{"formula": "amorphous In-Ga-Zn oxide (In:Ga:Zn = 2:3:1)", "case": "O atom (neighbours Ga at 1.83 Å (which has 3 O), In at 2.22 Å (5 O), In at 2.26 Å (6 O); 3.17 Å from the defect) at an O vacancy (charge +1; the missing O was bonded to 2 Ga and 1 Zn; nearest metals Ga at 1.8 Å, Ga at 1.8 Å, Zn at 2.7 Å, Ga at 3.5 Å and Zn at 3.5 Å)", "xc": "r²SCAN", "remark": "a learned potential made the glass; this form is never the stable one in HSE06", "net s spin on the atom (in its PAW sphere) [electrons]": 0.004, "net p spin on the atom (in its PAW sphere) [electrons]": 0.128}
{"formula": "gaseous SiH3O⁺", "case": "singlet, rearranged, cation of: siloxy radical", "xc": "ωB97X-D3(BJ)", "Hirshfeld charge on the O atom [e]": -0.22}
{"formula": "molybdenum", "sg": "Im-3m, #229", "case": "hydrogen atoms inserted at random interstitial positions, 6.0 defects per 100 lattice sites", "xc": "r2SCAN on PBEsol geometries", "rough share of the projected density of states at the Fermi level (on Mo) [%]": 100, "rough share of the projected density of states at the Fermi level (on H) [%]": 0.0}
{"formula": "bilayer of H-MoSTe (S-Mo-Te from the bottom) on WSe2 midway between AbA BcB and AbA CaC stacking", "case": "bottom-up stacking notation, uppercase anions, strained into a commensurate 1×1 cell", "xc": "rev-vdW-DF2 in Quantum ESPRESSO on VASP's geometries", "remark": "not checked against measurements; sensitive to the choice of valence shells", "energy relative to AbA BcB stacking [meV per unit cell]": 21.02}